Computed values

- Ca$_2$PbZr$_3$N$_4$ in R$\bar{3}$m, rhombohedral: r2SCAN, with faces that a learned potential relaxed and DFT didn't formation energy of a 5 nm particle, from slabs that a learned potential relaxed and DFT didn't -1.389 eV per atom